[LAK on r2SCAN geometries] a-In-Zn-O (cation ratio In:Zn = 2:1), In atom (bonded to 6 O; 3.58 Å from the defect) at an O vacancy with one H 3.7 Å away (charge -1; as H on metal; the missing O was bonded to 1 In and 2 Zn; the metals nearest to the vacant site are Zn at 1.7 Å, In at 1.8 Å, Zn at 1.8 Å, Zn at 3.0 Å and In at 3.4 Å) (remark: such values missed their lab check, which had only other elements; a learned potential made the glass; it may ionize in a larger cell; metals trap two of the electrons, and in HSE06 such forms are almost never as stable as charge +1): ¹¹⁵In NMR quadrupolar coupling parameter C_Q = -150 MHz